DFT results

DFT (r2SCAN) gives Ti2CuAl (Cmmm) a volume of 15.1 Å³ per atom.

MACE-MPA-0 (machine-learned potential) gives Co4HfZrSi4 (C2/m) (+1% biaxial strain in the (010) plane) a volume of 13.7 Å³ per atom.